Ca2LaTaO6 (No. 12)
functional: DFT (r2SCAN)
effective mass of electrons: 0.81 m_0

ZnSiGeO5 (No. 15)
functional: DFT (r2SCAN)
effective mass of electrons: 0.36 m_0